DFT results

orthorhombic YNiIr (Pma2), 2/2 SL by GGA-PBE => near-Fermi-level density of states (DOS, window half-width ≈ 0.4 eV) 0.766 states/eV per atom